compound, space group, case, functional, remark, result
bare Mo(110), -, "band of the C-H stretch of CH bonded to two C and two Mo (the lower in wavenumber of 2 such; one mode per cell) at the reacting site after the step C5H5* → C5H4* + H* (earlier: Cp is adsorbed alone), 1.1 nm² cell", GGA-PBEsol, such values missed their lab check in r2SCAN+rVV10; the product may have lower forms, harmonic vibrational wavenumber ν̃ 2647 cm^-1
clean monoclinic HfO₂(1̄11) slab, -, "surface Hf atom (bonded to 6 O, and to O of the adsorbate; 1.3 Å below the adsorbate-free surface's top heavy atom; one of 2 alike) beside intact adsorbed Si(OEt)4, θ = 0.76 nm⁻²", PBEsol ΔSCF on r2SCAN+rVV10 geometries, "its lab check passed, but had no case like this; less sure for a transition metal in a compound", ΔE_B(Hf 4f7/2) relative to the substrate line 0.19 eV
amorphous oxide of Ga and Zn in the atomic ratio 5:1, -, "O atom (of a hydroxyl; neighbours Ga at 1.90 Å (which has 4 O), Ga at 2.04 Å (5 O); H at 0.982 Å; 0.98 Å from the defect) at interstitial H (charge +1; as a hydroxyl; nearest metals Ga at 2.3 Å, Ga at 2.4 Å, Ga at 2.6 Å, Zn at 2.6 Å and Ga at 3.1 Å), smeared by 1 eV, energy axis anchored to the peak position measured for ZnO", r2SCAN with half a core hole, not checked against measurements; a learned potential made the glass, oxygen K-edge photoabsorption cross section at peak 1 of 3 1.36 Mb; peak absorption cross section at the oxygen K edge (2nd peak out of 3) 0.84 Mb; oxygen K-edge X-ray absorption cross section at peak 3 of 3 0.56 Mb
GaAlAs2 (P-4m2) with Zn on 3.12% of the Al sites (3.4×10²⁰ cm⁻³), -, "ordered alloy, periodic array of neutral dopants, at the undoped r2SCAN lattice, no spin-orbit coupling", TASK on r2SCAN geometries, not checked against measurements, height of the zone-center valley above the bottom of the conduction band in the pure host 0.161 eV; change with doping in the energy of the zone-centre valley relative to the conduction band edge -0.003 eV; E_c(0.94 of Γ→M) − E_CBM in the undoped host 0.354 eV; doping-induced change in the separation from the CB minimum of the conduction valley at 0.94 along Γ→M 0.006 eV
the gas-phase ligand exchange BBr3 + SiH(CH3)3 → BHBr2 + SiBr(CH3)3, -, -, ωB97X-D3(BJ), -, molar reaction entropy Δ_rS at T = 298 K and p = 1 bar 8.9 J/(mol K); ZPE correction to ΔH_rxn 2.9 kJ/mol
P4mm PbTiO₃(001) ferroelectric capacitor with RuO₂-terminated SrRuO₃(001) top and bottom electrodes in short circuit, -, "17 cation planes thick, ending in PbO, cubic perovskite SrRuO3 strained to fit the film, abrupt single-domain model, with La in place of all the outermost cations at its top interface, polarized away from the top interface, reached by spontaneous reversal from the opposite polarity, planes counted from the interface that the polarization points away from", r2SCAN+rVV10, not checked against measurements, mean Bader charge per cation in cation plane 1 2.16 e; mean Bader charge per cation in cation plane 2 2.31 e; mean Bader charge per cation in cation plane 3 1.43 e; mean Bader charge per cation in cation plane 4 2.30 e; mean Bader charge per cation in cation plane 5 1.43 e; mean Bader charge per cation in cation plane 6 2.30 e
cubic Y₂O₃, -, "(Al_Y–Hf_Y) defect complex, charge 0, spin 1/2, on the Y site with 6 O at a mean 2.28 Å and the Y site with 6 O at a mean 2.28 Å, about C1 symmetry, nucleus: Y with 6 O at 2.24 to 2.38 Å, 3.79 Å from the atom with the most spin", r2SCAN on HSE06 geometries, -, Voronoi atomic spin population ρ 0.108 electrons
baddeleyite (ZrO₂), -, "(C_O–Cl_O) defect complex, charge-state-specific ground-state geometry", r²SCAN, not checked against measurements, "relaxation volume (charge state -2, electron reservoir at the VBM) 12.3 Å3; relaxation volume ΔV_rel of the -2 charge state, Fermi energy at the conduction band edge 12.1 Å3"
SiH₃SiH₂ on Ni/Si-terminated NiSi(111) at an initial Ni adatom coverage of 7.8 × 10¹⁴ cm⁻², -, in-plane cell area 1.16 nm², r2SCAN+rVV10//rev-vdW-DF2, the same calculation in rev-vdW-DF2 missed its lab check on clean surfaces; an adsorbate has partly split; an adsorbed state may be short-lived, reaction energy of formation from gaseous SiH₄ and gaseous H₂ -3.21 eV; shift in adsorption energy vs. the clean surface (positive if weaker) -2.14 eV
the reaction CH2C(O)CHCC* → CH2CCHCC* + O* on Al-terminated NiAl(100), -, -, rev-vdW-DF2, this method missed its lab check; no saddle was found on the path, "barrier along the proposed path, relative to the adsorbed reactant 0.82 eV"
"zb-ZnS(110) with one H₂S per outermost Zn, 1/3 dissociated into SH + H", -, "O atom (in OH; bonded to H, and to S of the surface; accepting an H bond from S, donating an H bond to S) of reacted atomic O (turned into OH (with H from the slab, on S)), θ = 0.82 nm⁻²", HSE06 ΔSCF on r2SCAN+rVV10 geometries, "its lab check passed, but had no case like this; the surface is metastable, as it has a lower form; other products may be lower; less sure, as electrons probably drifted into a level that the hole pulls down", "O 1s BE (vs. E_vac of the adsorbate-free surface, one-point calibration to experiment) 537.71 eV"
"hydroxylated α-cristobalite SiO₂(101) (single silanols, 4.9 OH/nm²)", -, "reaction O-Si(OEt)3* + OH → O-Si(OEt)2(OCHMe)* + H2O (hydrogen abstraction by a radical; following O-H* + Si(OEt)4 → O-Si(OEt)3* + EtOH; the grafted Si is bonded to one O of the surface), in-plane supercell area of 1.63 nm²", RPBE//r2SCAN+rVV10, not checked against measurements; no saddle was found, maximum rise in energy from any state to a later one on the full reaction and desorption profile 0.32 eV
"Cl-Si(100) surface (2×1, 1 Cl on each dimer atom)", -, "etch step (*Si)2(*SiCl)Si• + PF5(g) → (*Si)2(*SiCl)SiF + PF4(g) (the dangling bond taking F from PF5), simulation cell of 1.18 nm²", HSE06-D3(BJ)//r2SCAN+rVV10, not checked against measurements, reactant adsorption energy (negative if bound) -0.25 eV; energy of the separated products relative to the separated reactants -0.10 eV; energy of the adsorbed products relative to the separated reactants -0.36 eV; desorption energy of the gas-phase product 0.26 eV
Mg diffusion along the coincidence interface of Mo(001) with TiN(001), -, "matched at 8:9 surface cells, rotated by 45°, TiN strained by -0.7% and -0.7%", RPBE, the same calculation in r2SCAN missed its lab check; an idealized interface, "sum of migration energy along [010] and any defect formation energy 2.05 eV; sum of migration energy along [1̄00] and any defect formation energy 2.05 eV; activation energy in the easiest direction minus the bulk value -1.81 eV; Q_gb − Q_v + E_seg (minimum over directions, E_seg < 0 for segregation) -2.55 eV"
the reaction Ru(cymene)(chd)* → Ru(chd)* + cymene* on Ru(0001) precovered with 3.8 NH per nm², -, "1.59 nm² cell, chd: 1,3-cyclohexadiene, cymene: p-cymene", optB88-vdW//rev-vdW-DF2, the same calculation in rev-vdW-DF2 missed its lab check on clean surfaces' barriers; any barrier to entering the layer is left out; DFT didn't follow the whole path; the saddle is mainly another motion than the bond's breaking, "apparent activation barrier, referenced to the gas-phase reactant -0.05 eV"
reaction Ta((CH3)3CN)(N(CH3)2)3(g) + 3 [Al(CH3)2Cl]2(g) → Al3Ta(s) + 3 Al(CH3)Cl2(g) + CH3C(CH2)CH3(g) + 3 CH3NCH2(g) + 5/4 C2H4(g) + HCN(g) + 3/2 H2(g) + 11/2 CH4(g), -, -, r2SCAN+rVV10//rev-vdW-DF2, "this method missed its lab check, putting depositions too far uphill", ΔE_el for the reaction 9.01 eV; reaction free energy at 200 °C with each gas at 1 bar 0.25 eV; reaction free energy at 300 °C with each gas at 1 bar -1.39 eV; reaction free energy at 400 °C with each gas at 1 bar -3.00 eV
4H-SiC, No. 186, "Mg replacing Si complexed with vanadium replacing Si, 4H polytype, charge 0, Cs symmetry, local vibrational mode: the 3rd highest of 3, mostly of atoms other than the defect's Mg, in a phonon gap", r²SCAN, "its lab check passed, but had no case like this; a nearby empty level may soften the modes too much", ω_harm 653 cm^-1; vibrational wavenumber in the harmonic approximation using a cell with 96 sites and a single k point 659 cm^-1; harmonic wavenumber ν̃ of the ²⁶Mg-labelled defect (²⁶Mg replacing ²⁴Mg) 652 cm^-1
amorphous Ga-Zn oxide (Ga:Zn = 1:1), -, "O atom (bonded to 2 Ga and 1 Zn; 2.67 Å from the defect) (the lower in coupling of 2 such) at an O vacancy (charge 0; the missing O was bonded to 3 Ga; nearest metals Ga at 1.6 Å, Ga at 1.7 Å, Ga at 2.4 Å, Zn at 3.0 Å and Zn at 3.4 Å)", LAK on r2SCAN geometries, such values missed their lab check; a learned potential made the glass, electric quadrupole coupling constant C_Q of the O-17 nucleus 5.61 MHz
InP(110) (clean surface), -, "C atom (bonded to H and 2 C; one of 3 alike) of intact adsorbed pyridine, θ = 0.68 nm⁻²", r2SCAN on r2SCAN+rVV10 geometries, "less sure, as electrons probably drifted into a level that the hole pulls down", "net Bader charge of the core-ionized carbon atom, core-hole charge included -1.25 e; screening electrons gained by the adsorbate with the core hole (Bader count, which overstates charge transfer) 0.30"
amorphous In-Ga-Zn oxide (In:Ga:Zn = 2:1:2), -, "In atom (bonded to 6 O; to 5 O without the defect; 2.81 Å from the defect) at an O vacancy holding two H (charge +2; as one H on metal and a hydroxyl; the missing O was bonded to 2 In and 1 Zn; nearest metals In at 1.8 Å, Zn at 2.5 Å, Zn at 2.7 Å, In at 2.8 Å and Zn at 3.2 Å)", HSE06 on r2SCAN geometries, "such values missed their lab check, which had only other elements; a learned potential made the glass; the structure isn't a minimum in HSE06; includes a lasting rearrangement of the glass", ¹¹⁵In NMR quadrupolar coupling parameter C_Q 335 MHz
a-InGaZnO (In:Ga:Zn = 2:3:1), -, "Ga atom (bonded to 4 O; 3.47 Å from the defect) at an O vacancy (charge 0; the missing O was bonded to 3 In; nearest metals In at 1.8 Å, In at 2.0 Å, In at 2.5 Å, Zn at 3.4 Å and Ga at 3.5 Å)", r²SCAN, "such values missed their lab check; a learned potential made the glass; the sign means little, as η is near 1", nuclear quadrupole coupling constant C_Q of ⁷¹Ga -18.3 MHz; EFG asymmetry parameter η 0.94
"Zn-doped SiGe (F-43m, 7.3×10²⁰ cm⁻³, 3.12% of Ge sites substituted)", -, "ordered alloy supercell, periodic charge-neutral doping, pristine r2SCAN lattice constants, SOC not included", r²SCAN, not checked against measurements, cell volume times rms matrix element of the dopant potential between valence states separated by 0.57 Å⁻¹ and lying 0.34 eV from the band edge 140 eV Å³
trigonal Al₃Ni₂, No. 164, "random substitution of nickel by nitrogen, c = 6.0/100 per lattice site, or 15% relative to Ni sites only", r2SCAN on PBEsol geometries, many defects may have changed form on relaxing, density of states at the Fermi level 0.25 states/(eV atom)
ZrSiO4, I41/amd, "vacancy of O next to a vacancy of Si, charge -1, spin 1/2, about C1 symmetry, nucleus: Si with 4 O at 1.62 to 1.63 Å, 3.74 Å from the atom with the most spin", DD-PBE0 on HSE06 geometries, this charge is never the stable one, Voronoi atomic spin population ρ 0.009 electrons